According to r²SCAN+rVV10 with HSE06 band edges, the hafnium ditelluride/monolayer zirconium disulfide contact (remark: this method failed a lab check: a barrier's change between two contacts, against spectra) has an n-type Schottky barrier of 0.266 eV and a p-type Schottky barrier of 1.72 eV.
According to r²SCAN+rVV10 with HSE06 band edges, the GeAsSe(001) (Pnna)/sodium fluoride (100) (Fm-3m) heterointerface has a ΔE_v (GeAsSe relative to NaF) of 2.56 eV and a ΔE_c (GeAsSe relative to NaF) of -4.00 eV.
According to r²SCAN+rVV10, molybdenum dioxide (10-1) (P21/c) on bismuth oxytelluride (112) (I4/mmm) (remark: this method failed a lab check: work of separation) has a work of separation (WoS) of 0.681 J m⁻².
According to r²SCAN+rVV10, KDyS2(10-11) (R-3m) on antimony telluride (0001) (R-3m) has a work of separation (WoS) of 0.230 J m⁻², a shortest film–substrate distance of 3.30 angstrom and a potential step due to the interface dipole of -0.715 eV.
At the HSE06 with r²SCAN's spin-orbit shift level, a bilayer with calcium iodide on top of platinum diselenide shows a calculated bandgap of PtSe2 of 1.74 eV and a calculated bandgap of CaI2 of 4.65 eV.
According to r²SCAN with HSE06 band edges, the dinickel silicide/aluminum antimonide (001) contact (remark: this method failed a lab check: a barrier's change between two contacts on one III–V crystal; this method failed a lab check: a barrier's change between two nitrides or other such compounds on Si or Ge) has an n-type Schottky barrier of 0.921 eV and a p-type Schottky barrier of 0.650 eV.
According to r²SCAN+rVV10 with HSE06 band edges, a bilayer with Mo0.5W0.5Te2 on top of HfSeS (remark: this method failed a lab check: barrier for holes) has a ΔE_v (HfSeS relative to Mo0.5W0.5Te2) of -1.14 eV.
At the r²SCAN+rVV10 with HSE06 band edges level, a lanthanum(111) coating on yttrium oxyfluoride (0001) shows an n-type Schottky barrier of 1.61 eV.
According to r²SCAN+rVV10 with HSE06 band edges, the barium orthostannate (001) (I4/mmm)/calcium sulfide (100) (Fm-3m) heterointerface has a ΔE_v (Ba2SnO4 relative to CaS) of -1.62 eV and a ΔE_c (Ba2SnO4 relative to CaS) of -0.593 eV.
At the r²SCAN+rVV10 level, K3OI(100) (Pm-3m) on silicon(110) (Fd-3m), lattice match 2 shows a work of separation (WoS) of 1.73 J m⁻², a shortest film–substrate distance of 1.60 angstrom and a potential step due to the interface dipole of -3.06 eV.
At the r²SCAN+rVV10 with HSE06 band edges level, a bilayer with magnesium chloride on top of tungsten diselenide (remark: this method failed a lab check: barrier for holes) shows a ΔE_v (WSe2 relative to MgCl2) of 3.98 eV.
At the r²SCAN+rVV10 with HSE06 band edges level, rubidium auride oxide (110) (Pm-3m) covered by palladium(110) (Fm-3m) (remark: this method failed a lab check: a barrier's change between two metals on one substrate) shows an n-type Schottky barrier of 0.341 eV and a p-type Schottky barrier of 0.631 eV.
At the r²SCAN+rVV10 with HSE06 band edges level, AlWO4(20-1) (C2/m) covered by sodium(110) (Im-3m) (remark: this method failed a lab check: a barrier's change between two metals on one substrate) shows an n-type Schottky barrier of 0.343 eV and a p-type Schottky barrier of 1.99 eV.
According to r2SCAN, VNi9Al2 in P4/mmm (remark: the magnetic order is undecided) has a magnetic moment per atom of 0.07 Bohr magnetons per atom.
At the r²SCAN+rVV10 with HSE06 band edges level, thulium oxyiodide (001) (P4/nmm) covered by titanium trialuminide (001) (I4/mmm) (remark: this method failed a lab check: a barrier's change between two metals on one substrate; 4f levels left out) shows an n-type Schottky barrier of 0.824 eV and a p-type Schottky barrier of 3.19 eV.
According to r²SCAN+rVV10, LiGa(110) (Fd-3m) on hafnium silicate (100) (I41/amd) has a shortest film–substrate distance of 1.85 angstrom and a potential step due to the interface dipole of 0.115 eV.